PBEsol, on the structure from r²SCAN+U, of the electrons alone gives monoclinic Cd2MnUO6 (cadmium manganese uranium oxide) (C2/c) a refractive index in PBEsol of 2.515 and a birefringence in PBEsol of 0.154. DFT-PBE predicts that tetragonal U2CN (I41/amd) has a volume of 14.8 Å³/atom. DFT (r2SCAN) gives hexagonal intermetallic Hf5CoIn3 (P63/mcm) a density of 11.57 g/cm³, an energy above competing phases of 46 meV/atom, a cohesive energy of 5.09 eV/atom and a states at Fermi level of 0.89 per eV per atom. DFT (r2SCAN) gives tetragonal Gd2O2Te (I4/mmm) a density of 7.95 g/cm³, an energy above competing phases of -146 meV/atom and a cohesive energy of 6.39 eV/atom. LDA against the same mixture predicts that orthorhombic K2Be5C3N8 (Pmm2) (compare: mixture) has an energy in LDA above the mixture of its competing phases of 19 meV per atom. hybrid DFT (HSE06) gives tetragonal K2TcOF4 (P4/mmm) a largest atomic moment of 1.54 μB, a magnetisation of 0.00 T and a lead of parallel spins over the best other order of -315 meV per magnetic atom. DD-r²SCANH gives orthorhombic Na2H2S3O10F2 (P21212) a computed band gap of 11.10 eV. r²SCAN linear response, Monte Carlo gives rhombohedral VSiO3 (R-3) a Néel temperature by linear response of 627 K. DFT (r2SCAN) gives CsTcO(OH)F2 (Pbcm) a largest atomic moment of 1.47 μB, a magnetisation of 0.00 T and a lead of parallel spins over the best other order of -210 meV per magnetic atom. DFT (r2SCAN) gives tetragonal Li3BiO4 (lithium bismuth oxide) (I4/mmm) a density of 6.15 g/cm³ and a cohesive energy of 3.95 eV/atom. DFT-PBE gives LiCa3Sn2 (Pmc21) an energy of formation of -0.56 eV/atom. r²SCAN+U gives trigonal Ni3TeO6 (P-31c) (remark: the magnetic order is undecided) a net moment of 0.00 μB/atom.